Calculated properties

crystal & space group & system & theory & remark & result \\
\hline
cubic InP & F-43m & magnesium at the indium position & r²SCAN+rVV10 & - & QTAIM charge of the Mg atom with the defect in the -1 charge state 1.62 e \\
C-type Y₂O₃ & - & magnesium at the yttrium position, on the 24d site with 6 O neighbours at a mean 2.28 Å & r²SCAN & - & QTAIM charge of the Mg atom with the defect in the +1 charge state 1.76 e; QTAIM charge of the Mg atom with the defect in the -1 charge state 1.77 e \\
(10-14) MgCl₂ & - & top Mg atom (originally bonded to 5 Cl) carrying 1 NH3, 1.56 nm² cell & r²SCAN+rVV10 & - & atoms-in-molecules (AIM) Bader charge of Mg 1.74 e; Q_Bader(ligands, total) 0.03 e; Δz(Mg), outward positive 0.28 Å; shortest bond distance from the Mg atom to the surface 2.44 Å; Nb(Mg–surface), remaining 5 \\
zinc-blende AlAs & F-43m & magnesium at an interstitial site & r²SCAN & - & QTAIM charge of the Mg atom with the defect in the +2 charge state 1.63 e \\
wurtzite CdS & P63mc & Mg on Cd's site & r²SCAN+rVV10 & - & QTAIM charge of the Mg atom with the defect in the 0 charge state 1.68 e \\
clean MgO(100) & - & top Mg atom (originally bonded to 5 O) carrying 2 Cl and 1 NH3 (the surface has 2 H on its O atoms), 1.41 nm² cell & r²SCAN+rVV10 & a state may be metastable & atoms-in-molecules (AIM) Bader charge of Mg 1.74 e; Q_Bader(ligands, total) -1.70 e; Δz(Mg), outward positive 1.17 Å; shortest bond distance from the Mg atom to the surface 2.02 Å; Nb(Mg–surface), remaining 2 \\
H-terminated GaN(0001)-(2×2) with N adatoms & - & neutral Mg atom on Ga's site, 1.05 nm² cell & r²SCAN+rVV10 & the polar slab has an unscreened field & Bader charge of the Mg atom (in the third atomic layer) 1.70 e; Bader charge of the Mg atom (in the fifth atomic layer) 1.69 e \\
bare AlN(10-10) & - & neutral Mg atom on Al's site, 1.23 nm² cell & r²SCAN+rVV10 & a carrier lies partly on the slab's underside & Bader charge of the Mg atom (in the top atomic layer) 1.70 e; Bader charge of the Mg atom (in the second atomic layer) 1.70 e; Bader charge of the Mg atom (in the third atomic layer) 1.69 e; Bader charge of the Mg atom (in the fourth atomic layer) 1.69 e; Bader charge of the Mg atom (in the sixth atomic layer) 1.69 e \\
zinc-blende AlSb & - & magnesium at an interstitial site & r²SCAN+rVV10 & the guest may have taken a host atom's site & QTAIM charge of the Mg atom with the defect in the 0 charge state 1.53 e \\
γ-InSe & R3m & magnesium at an interstitial site & r²SCAN+rVV10 & - & QTAIM charge of the Mg atom with the defect in the +2 charge state 1.68 e \\